We ran DFT (r2SCAN) on KCm2NbO6 (C2/m, #12) and found that its V/N is 14.9 Å^3/atom.

When CrFeMn (P3m1, #156) is calculated with DFT (r2SCAN), the shortest Cr–Fe bond length is 2.47 Å and the shortest Cr–Mn bond length is 2.50 Å.

We ran DFT (r2SCAN) on CeYBiO2 (I4mm) and found that its average partial charge on cerium by Bader partitioning is 1.97 e, its average partial charge on yttrium by Bader partitioning is 2.08 e, its average partial charge on bismuth by Bader partitioning is -1.29 e and its average partial charge on oxygen by Bader partitioning is -1.38 e.

When NbOsTe4 (Pmn2_1, #31) is calculated with r2SCAN+rVV10, the Te 5p PDOS per atom integrated over occupied states is 4.1 and the centroid of the occupied Te 5p PDOS (E_F = 0) is -3.14 eV.

We ran DFT (r2SCAN) on AcHSn (Cmcm, #63) and found that its average imaginary part of the interband relative permittivity (800–2500 nm) is 16.

We ran DFT (r2SCAN) on Zn8Zr (I4/mmm, #139) and found that its Drude plasma energy ħΩ_p is 5.19 eV, its v_F,rms is 6.97 ×10⁵ m/s, its bulk resistivity × electron mean free path is 14.0 ×10⁻¹⁶ Ω m², its minimum unscreened plasma frequency is 4.94 eV, its largest intraband plasma frequency is 5.64 eV and its ρλ product along the best axis is 13.2 ×10⁻¹⁶ Ω m².

When BiGaPd5 (P4/mmm, #123) is calculated with DFT (r2SCAN), the V/N is 17.1 Å^3/atom.

When NaTlCeS3 (P21/m) is calculated with r2SCAN+rVV10, the density-of-states mass of conduction electrons is 34 m_e, the effective density of states in the conduction band at room temperature is 5e+21 cm⁻³, the energy offset of the second conduction band from the first is 0.00 eV, the hole eff. mass is 2.0 m_e, the hole density-of-states effective mass is 3.4 m_e and the effective density of states in the valence band at room temperature is 1.6e+20 cm⁻³.

We ran DFT (r2SCAN) on Ca2In3Zn (Cm, #8) and found that its average imaginary part of the interband relative permittivity (800–2500 nm) is 26.

When AgBaIn (Pnma, #62) is calculated with DFT (r2SCAN), the In 5p PDOS per atom integrated over occupied states is 2.8 and the centroid of the occupied In 5p PDOS (E_F = 0) is -1.80 eV.

We ran r2SCAN+U on CrCuO8W2 (C2/c, #15) and found that its heat of formation is -2.02 eV per atom.

We ran hybrid DFT (HSE06) on F5ThTl (P2_1/c, #14) and found that its calculated direct band gap is 5.91 eV, its calculated band gap in the presence of spin-orbit coupling is 5.61 eV and its calculated lowest direct energy gap with spin–orbit effects is 5.65 eV.

When Ga2MnO4 (Imma, #74) is calculated with r2SCAN+U, the ΔE_hull is 66 meV per atom and the ρ is 5.74 g cm⁻³.

When YB (Pnma) is calculated with DFT (r2SCAN), the modulus of rigidity (G) is 51.6 GPa, the tensile modulus is 129 GPa, the Poisson's coefficient ν is 0.25, the ρ is 4.52 g cm⁻³, the B is 83.5 GPa and the universal elastic anisotropy (A_U) is 0.75.

We ran hybrid DFT (HSE06) on H6MnRb2 (Fm-3m, #225) and found that its calculated direct band gap is 4.55 eV.

We ran DFT (r2SCAN) on Gd2O7Si2 (P2_1/c, #14) and found that its average partial charge on gadolinium by Bader partitioning is 2.26 e, its average partial charge on silicon by Bader partitioning is 3.31 e and its average partial charge on oxygen by Bader partitioning is -1.59 e.

We ran hybrid DFT (HSE06) on Li2FeSiO4 (Pmn21) and found that its calculated direct band gap is 3.72 eV.

When Ag2Al6Ca3In (R-3m, #166) is calculated with DFT (r2SCAN), the heat of formation is -0.34 eV per atom.

When C3H6NNaO4 (P2_1/c, #14) is calculated with r2SCAN+rVV10, the average partial charge on sodium by Bader partitioning is 0.90 e, the average partial charge on carbon by Bader partitioning is 0.78 e, the average partial charge on oxygen by Bader partitioning is -1.16 e, the average partial charge on nitrogen by Bader partitioning is -0.65 e and the average partial charge on hydrogen by Bader partitioning is 0.34 e.

When Y12Ni6Ga (Im-3) is calculated with DFT (r2SCAN), the orbital-resolved DOS at E_F for Y 4d (eV⁻¹ per Y atom) is 0.90, the orbital-resolved DOS at E_F for Ni 3d (eV⁻¹ per Ni atom) is 0.42, the orbital-resolved DOS at E_F for Ga 4s (eV⁻¹ per Ga atom) is 0.012 and the orbital-resolved DOS at E_F for Ga 4p (eV⁻¹ per Ga atom) is 0.52.

We ran DFT (r2SCAN) on SSe3Zn4 (R3m, #160) and found that its hole eff. mass (ab plane) is 0.53 m_e and its hole effective mass along the c axis is 2.8 m_e.

When AsP3Zr4 (R-3m, #166) is calculated with DFT (r2SCAN), the unscreened intraband plasma energy is 4.69 eV, the minimum unscreened plasma energy over polarizations is 3.22 eV, the lowest plasmon energy ħω_pl is 18.69 eV, the plasmonic figure of merit −ε′/ε″ at 633 nm is 0.09, the solar absorptance of an opaque sample is 42 % and the visible light transmission (VLT) through a 10 nm film is 39 %.

When Y4N2Te2S (C2/m) is calculated with DFT (r2SCAN), the elastic tensor component C46 is -13.4 GPa.

When Al8Cr4Tb (I4/mmm, #139) is calculated with DFT (r2SCAN), the Tb 5d PDOS per atom integrated over occupied states is 2.3, the centroid of the occupied Tb 5d PDOS (E_F = 0) is -2.46 eV, the Cr 3d PDOS per atom integrated over occupied states is 5.1, the centroid of the occupied Cr 3d PDOS (E_F = 0) is -2.45 eV, the Al 3p PDOS per atom integrated over occupied states is 2.2 and the centroid of the occupied Al 3p PDOS (E_F = 0) is -3.64 eV.